rev-vdW-DF2 predicts that Nb_3/β-Si3N4(10-10) with surface NH2 and NH densities of 4.5 and 4.5 nm⁻², respectively (lowest form found, unreacted with the surface) (remark: the same calculation in r2SCAN+rVV10 missed its lab check; rests on an intact structure that is metastable against reacting with the surface; the flat form isn't level) has an energy gain per atom on clustering of isolated adatoms (positive if clustering is favourable) of 2.46 eV and an E_form per atom (vs. bulk metal) of 3.06 eV. r2SCAN meta-GGA predicts that an In atom (neighbours O at 2.01, 2.07, 2.10 and 2.11 Å; nearest metal Zn at 3.02 Å; 4.81 Å from the defect) at an O vacancy holding one H (charge 0; as H on metal; the missing O was bonded to 2 In and 2 Zn; nearest metals Zn at 1.8 Å, Zn at 2.0 Å, Ga at 3.3 Å, In at 3.3 Å and In at 3.4 Å) in InGaZnO4 (amorphous, low density, 5.24 g/cm³) (remark: a learned potential made the glass; it may ionize in a larger cell; this form is never the stable one in HSE06) has a s-projected atomic spin population (PAW sphere) of 0.002 electrons, an atomic p spin population (PAW sphere) of 0.000 electrons and a local d spin magnetization in the PAW sphere of 0.000 electrons. r²SCAN on HSE06 geometries predicts that Mo substituting for Ge in rutile GeO2 (charge 0, spin 1, about D2h symmetry, nucleus: Mo with 6 O at 1.97 to 1.99 Å, part of the defect and with the most spin) has an integrated spin magnetization in the atom's Voronoi volume of 1.541 electrons. r2SCAN meta-GGA predicts that Ca on Y's site next to Zr on Y's site in cubic Y2O3 [Ia-3] (charge 0, on the Y site with 6 O at 2.28 Å and the Y site with 6 O at 2.25 to 2.33 Å) (remark: such values missed their lab check) has an O 1s binding energy shift from the defect-free crystal in the initial-state approximation, for one atom 1.4 Å from the defect centre (lower value of 2 site types at this distance) of 0.07 eV, an initial-state ΔEB(O 1s) w.r.t. perfect crystal (one atom at r = 1.4 Å from defect center, higher-valued of 2 site types at this r) of 0.23 eV, an O 1s initial-state CLS (binding-energy scale, perfect-crystal reference) of one atom at a distance of 2.8 Å from the defect centre of -0.29 eV, an O 1s binding energy shift from the defect-free crystal in the initial-state approximation, for one atom 2.9 Å from the defect centre (lower value of 2 site types at this distance) of 0.24 eV, an initial-state ΔEB(O 1s) w.r.t. perfect crystal (one atom at r = 2.9 Å from defect center, higher-valued of 2 site types at this r) of 0.35 eV and an O 1s initial-state CLS (binding-energy scale, perfect-crystal reference) of one atom at a distance of 3.1 Å from the defect centre of -0.30 eV. HSE06 hybrid DFT predicts that S substituting for O next to Sn substituting for Hf in m-HfO2 (charge +1, spin 1/2, on the O site with 3 Hf at a mean 2.08 Å, about C1 symmetry, nucleus: O with 4 Hf at 2.15 to 2.24 Å, 2.84 Å from the atom with the most spin) (remark: this charge is never the stable one) has a ¹⁷O hyperfine coupling (Axx + Ayy + Azz)/3 of -11.4 MHz, an anisotropic part b of the ¹⁷O hyperfine interaction (A∥ = a_iso + 2b) of -6.23 MHz, a CQ(¹⁷O) of -0.64 MHz, a ηQ of 0.36, an integrated spin magnetization in the atom's Voronoi volume of 0.039 electrons and a s-projected spin magnetization within the atom's PAW sphere of 0.002 electrons. rev-vdW-DF2 with HSE06 band edges predicts that Au substituting for Ca in cubic CaF2 [Fm-3m, cubic] (with the pure elements as reservoirs) (remark: not checked against measurements) has a defect formation energy at mid-gap of 10.08 eV and an equilibrium charge state for a mid-gap Fermi level of -1 e. HSE06 hybrid DFT gives interstitial-type O defect near the boundary of non-crystalline HfO2 on non-crystalline Al2O3 (1.8 Å into the amorphous HfO2 from interface 1, bonded to 2 Al + 1 O at charge +2, bonded to 4 Al at charge -2) (remark: one site in one model; a metastable level; the glass itself may hold the carrier; the defect moves or rebonds away from this site; its depth differs with its charge; this method missed its lab check; includes rebonding) a Franck–Condon (vertical) transition level from charge +1 to 0, above Ev of a-HfO2 of 3.82 eV, a structural relaxation energy after vertical charging, q = +1 to q = 0 of 3.29 eV and a mass-weighted displacement ΔQ between charge states +1 and 0 of 21.7 amu^½ Å. HISS predicts that interstitial H near the interface of SiO2 on relaxed Si0.75Ge0.25(001) (8.6 Å into the Si0.75Ge0.25 from interface 1, bonded to 2 Si at charge +1, bonded to 1 Si at charge -1) (remark: one site in one model; shallow levels aren't counted; its depth differs with its charge) has a lowest-energy charge state with the Fermi level at the Si0.75Ge0.25 valence band edge of 1 e and a most stable defect charge when the Fermi energy is at the bottom of the Si0.75Ge0.25 conduction band of -1 e.